DFT results

rev-vdW-DF2 run on Ir(MeCp)(cod) adsorbed on Ir(111) precovered with 5.6 CO per nm², 1.61 nm² cell, cod: 1,5-cyclooctadiene (remark: this method missed its lab check on clean surfaces) finished: adsorption energy (negative if bound) = -1.11 eV, change in adsorption energy from the clean surface (positive if weaker) = 0.18 eV
r2SCAN+rVV10 with HSE06 band edges run on 2H-MoSe2 in P63/mmc, vanadium (V, which isn't a vacancy) on Mo's site (remark: not converged with the cell's size; less sure for a partly filled d or f shell; this method missed its lab check) finished: transition level above valence band (0/-1) = 0.33 eV, transition level below conduction band (0/-1) = 1.07 eV
PBEsol on rescaled r2SCAN geometries run on added helium atom in amorphous Ta36Si14N50, in one cell, at the highest saddle of the easiest endless path, with nearby atoms Si 1.85, N 1.93, N 2.03, Si 2.11, Ta 2.63, Ta 2.69 Å away, without zero-point energy (remark: not checked against measurements; for H in metallic glasses such barriers are mostly above the measured ones; a learned potential made the glass) finished: activation energy of permeation (per atom, from He gas) = 2.51 eV
HSE06 ΔSCF on r2SCAN geometries run on m-HfO2, pair made of a Sc-on-Hf substitution and an O-site vacancy (Sc_{Hf}–V_{O}), charge -1, on the O site with 4 Hf at 2.14 to 2.25 Å, atom: Hf with 6 O at 2.05 to 2.21 Å, 2.1 Å from the defect (remark: such values missed their lab check, which had only other elements; the frozen core may make Hf's shifts 10 to 20% too large) finished: core-level Hf 4f binding-energy shift (relative to the perfect crystal) = -0.98 eV
r2SCAN ΔSCF run on amorphous In2O3, O atom (neighbours In at 2.15 Å (which has 5 O), In at 2.16 Å (6 O), In at 2.18 Å (6 O), In at 2.42 Å (5 O); 2.75 Å from the defect) at an O vacancy (charge 0; the missing O was bonded to 4 In; nearest metals In at 1.8 Å, In at 1.9 Å, In at 2.2 Å, In at 2.9 Å and In at 3.5 Å) (remark: not checked against measurements; a learned potential made the glass; it may ionize in a larger cell) finished: core-level O 1s binding-energy shift (relative to its element's mean in the defect-free film) = -0.02 eV
r2SCAN meta-GGA run on amorphous oxide of Ga and Zn in the atomic ratio 1:2, Ga atom (with a share of the trapped electrons; neighbours O at 1.91 and 1.93 Å; nearest metal Zn at 2.57 Å; 2.3 Å from the defect) at an O vacancy holding one H (charge -1; as H on metal; the missing O was bonded to 1 Ga and 3 Zn; nearest metals Zn at 1.8 Å, Zn at 1.9 Å, Ga at 2.3 Å, Zn at 2.4 Å and Zn at 3.3 Å) (remark: such values missed their lab check; a learned potential made the glass; metals trap two of the electrons, and in HSE06 such forms are almost never as stable as charge +1; includes a lasting rearrangement of the glass) finished: quadrupole coupling C_Q of ⁷¹Ga = 47.9 MHz, field-gradient asymmetry η = 0.82
DFT (PBEsol) run on baddeleyite (ZrO2), Fe diffusing interstitially, path: the lowest for long-range travel within one plane, charge 0 (remark: the supercell may bias an open shell's anisotropy; not checked against measurements) finished: slope of the migration barrier with tensile biaxial strain in the (001) plane = -112 meV/%, slope of the migration barrier with tensile strain under uniaxial stress along [100] = -9 meV/%
LAK on r2SCAN geometries run on amorphous oxide with a metal composition of In:Ga:Zn = 2:1:2, O atom (bonded to 1 In and 2 Ga; 3.24 Å from the defect) at an O vacancy (charge +2; the missing O was bonded to 2 In, 1 Ga and 1 Zn; nearest metals Ga at 1.6 Å, Zn at 1.9 Å, In at 2.5 Å, In at 2.7 Å and In at 3.3 Å) (remark: such values missed their lab check; a learned potential made the glass; includes a lasting rearrangement of the glass) finished: quadrupole coupling C_Q of ¹⁷O = 5.61 MHz
HSE06 on r2SCAN geometries run on amorphous oxide of In and Zn in the atomic ratio 5:1, In atom (bonded to 5 O; 3.17 Å from the defect) at interstitial H (charge +1; as a hydroxyl; nearest metals In at 2.7 Å, Zn at 2.7 Å, In at 2.8 Å, In at 2.9 Å and In at 3.2 Å) (remark: such values missed their lab check, which had only other elements; a learned potential made the glass; includes a lasting rearrangement of the glass) finished: quadrupole coupling C_Q of ¹¹⁵In = 294 MHz
r2SCAN meta-GGA run on hydrogen segregated at the Cu(111)∥W(110) coincidence interface, 1.11 nm² of interface per solute atom, supercell with 10:8 surface cells, rotation angle 5.3°, in-plane strains in W of -0.3% and -2.3% (remark: not checked against measurements; an idealized interface, with no sites tried inside the W; the conductor would break within itself first) finished: free-surface segregation energy from an interstitial site in bulk Cu (negative if bound) (solute on the Cu fracture surface) = -0.76 eV
HSE06 hybrid DFT run on sapphire (Al2O3), pair made of a Ga-on-Al substitution and an O-site vacancy (Ga_{Al}–V_{O}), total magnetic moment 0 μB for q = 0 and 1 μB for q = -1 (remark: the carrier changes its orbital on the way; from an extrapolated curve; such barriers missed their lab check, and real ones can be far lower) finished: classical capture barrier from the configuration-coordinate curves (electron capture at charge 0) = 0.06 eV
r2SCAN+rVV10 with PBEsol's Born charges and ε∞ run on rutile TiO2 with 1 Sc for Ti and 1 Cl for O in 16 formula units, lowest arrangement found, stress-free, space group Cm, the ideal rutile cell's axes a ≤ b, single domain at 0 K and fixed strain (remark: this method missed its lab check; the rutile cell can't hold a distortion that may lower it; the cell is polar, so this may be a frozen ferroelectric's response; undoped rutile TiO2 comes out much too soft) finished: permittivity between fields of ±1 MV/cm (along c) = 138, polarization induced by 1 MV/cm (along c, in the stiffer sense) = 11.96 μC/cm², energy density stored at 1 MV/cm (along c, in the stiffer sense) = 5.81 J/cm³, polarization induced by 1 MV/cm (along c, in the softer sense) = 12.31 μC/cm², energy density stored at 1 MV/cm (along c, in the softer sense) = 5.99 J/cm³
r2SCAN on r2SCAN+rVV10 geometries run on Ru(0001) surface with a monolayer of hydrogen adsorbed at fcc hollow sites, surface Ru atom (bonded to 3 H and 9 Ru, and to Al of the adsorbate; 0.1 Å above the adsorbate-free surface's top heavy atom) beside intact adsorbed AlMeCl2, surface concentration Γ = 0.99 nm⁻² finished: Bader charge of Ru (ground state) = 0.00 e, Bader charge of Ru (with the core hole, counting its charge) = -0.29 e
r2SCAN+rVV10 on rev-vdW-DF2 geometries run on clean wurtzite ZnO(10-10), ordered monolayer of the carboxylic acid C12H22O2 (R-COOH → RCOO* + H*, R = undec-10-enyl, H* on a surface anion) (remark: not checked against measurements; a small difference, which magnifies errors) finished: reaction energy per added molecule (on going from 2.98 to 3.98 per nm², negative if favourable) = -2.3 eV, reaction energy per added molecule (on going from 3.98 to 4.47 per nm², negative if favourable) = -2.1 eV
dielectric-dependent range-separated hybrid r2SCAN run on Pb atom occupying the N lattice site of a freestanding h-BN single layer finished: most stable charge with Fermi level in mid gap = 0.00 e, highest stable charge = 1 e, lowest stable charge = -1 e
r2SCAN+rVV10 run on hydroxylated (101) face of α-cristobalite (SiO2) bearing 4.9 Q³ silanols per nm², etch step (*O)2(*S)SiF + HF(g) + NH3(g) → (*O)2SiF2 + *SH + NH3(g) (HF breaking the Si-S back bond, with NH3 as the proton's relay; S in place of one of the site's O neighbours), lateral cell size: 1.63 nm² finished: length of the new Si-F bond in the product = 1.57 Å, length of the new S-H bond in the product = 1.34 Å